Simulation summary

When intermetallic Sc2Pd2Pb in P4/mbm is calculated with r2SCAN-L (remark: doubtful), the density of states within about 0.2 eV of the Fermi energy is 0.503 states/eV per atom.
When the hafnium molybdenum nitride Hf4MoN4 in I4/m is calculated with PET-MAD-S 1.6 (machine-learned potential), the bulk elastic modulus is 233 GPa.
When the iridium gold fluoride IrAuF6 in R-3 is calculated with PBEsol, the magnetization M is 0.24 Bohr magnetons per atom.
We ran vdW-DF3-opt2 on CTe2 in P42/mnm and found that its V/N is 35.4 Å3/atom.
We ran r2SCAN+D4 on C4H4GaI3N2 in P-1 ((010) plane strained biaxially by -3.6%) (remark: doubtful) and found that its average electron effective mass is 4.00 mₑ.
When the potassium silver gold sulfide K2AgAuS2 in P-6m2 is calculated with MGGAC (remark: doubtful: the gap is so narrow that the bands may be crossed or inverted), the calculated minimum direct band gap is 0.117 eV.
When C in C2/m (+1% uniaxial strain along [100]) is calculated with r²SCAN, the average electron effective mass is 0.43 mₑ. When unstrained C (diamond, Fd-3m) is measured, the electron mass is 0.386 m_e (single crystal, conductivity, time-resolved cyclotron resonance).
When VOCl3 in Aem2 is calculated with HSE06+D3(BJ), the calculated energy gap is 3.90 eV.
When 21R-SiC in R3m (at 8 GPa) is calculated with revTPSS, the calculated minimum direct band gap is 2.786 eV. In experiments on SiC (3C, F-43m) at ambient pressure, the smallest direct gap is 6.0 eV (298 K).
We ran HSE03 on InAlB2N4 in P3m1 and found that its calculated minimum direct band gap is 1.821 eV and its optical transition energy (median) is 9.489 eV.
We ran LDA on Ta2MoSi2 in P4/mbm and found that its density of states within about 0.2 eV of the Fermi energy is 0.579 states/eV per atom.
When La4Ni4Ge2AsP in Imm2 (+2.4% uniaxial strain along [010]) is calculated with PBEsol, the density of states within about 0.4 eV of the Fermi energy is 0.735 states/eV per atom, the total energy per atom referenced to zero strain is 3.343 meV/atom and the uniaxial tensile stress (negative in compression) is 2.449 GPa.